Simulation summary

When rhombohedral perovskite RbGeI3 is calculated with DFT (PBEsol), the lattice parameter a is 8.212 Å, the c-axis length is 10.09 Å and the crystal density is 4.553 g/cc. We ran DFT (PBEsol) on ordered Hf0.25Zr0.75O2 (space group Pmm2) (biaxially strained by -2% in the (001) plane) and found that its lattice parameter a is 3.507 Å, its cell length b is 7.012 Å, its c-axis length is 5.214 Å, its crystal density is 7.512 g/cc, its mean nearest-neighbour distance is 2.051 Å and its shortest O–neighbor distance in the first coordination shell is 2.042 Å. We ran DFT (PBEsol) on CrSb2 (space group Pnnm) (remark: not the ground state) and found that its lattice parameter a is 6.031 Å, its cell length b is 6.765 Å, its c-axis length is 3.143 Å, its crystal density is 7.653 g/cc and its mean nearest-neighbour distance is 2.655 Å. When CrSb2 (Pnnm) is measured, a = 6.02 Å (γ oP6, on the paper's own axes) and the density is 7.25 g/cm³ (loellingite, 80 K). When Pt1 S2 Sn1 Te2 (space group P2/m) (biaxially strained by -1.5% in the (001) plane) is calculated with DFT (PBEsol) (remark: doubtful), the lattice parameter a is 5.530 Å.